Calculated properties

Within DFT-r2SCAN, Hf2Ni2Sn (P42/mnm) is found to have a bulk modulus B of 155 GPa.